Crystal, Space group, Method, Remark, Result
Cu2ZrS3, C2/m, optB88-vdW, doubtful: it includes the strain energy of another functional's geometry, formation energy -1.04 eV/atom
Pd4Au4Ge, I4/mmm, DFT-PBEsol, -, elastic constant C33 195.8 GPa; elastic constant C44 48.23 GPa; Poisson's ratio (Hill average) 0.398; longitudinal speed of sound in a polycrystal 3.874 km/s; transverse speed of sound in a polycrystal 1.597 km/s; elastic Debye temperature 214.6 K
NaHS, P21/m, hybrid DFT (HSE06), -, calculated band gap 4.34 eV
MgScInGa, Pmmm, DFT-PBEsol, -, lowest optical phonon at the zone centre (negative if imaginary) 111.4 cm⁻¹; electron-phonon coupling constant λ 0.201; electrons' mean free path at 300 K 17.12 nm